{"compound": "Li4Pt5O12", "space_group": "#15", "method": "r2SCAN", "QTAIM atomic charge q(O) [e]": -0.96}
{"compound": "Li4Pt3O8", "space_group": "#212", "method": "r2SCAN", "QTAIM atomic charge q(O) [e]": -1.04}
{"compound": "Li5Tc3O13", "space_group": "#4", "method": "r2SCAN", "QTAIM atomic charge q(O) [e]": -0.95}
{"compound": "LiPrTiO4", "space_group": "#129", "method": "r2SCAN", "QTAIM atomic charge q(O) [e]": -1.34}
{"compound": "Li11MoTc9O40", "space_group": "#38", "method": "r2SCAN", "QTAIM atomic charge q(O) [e]": -0.91}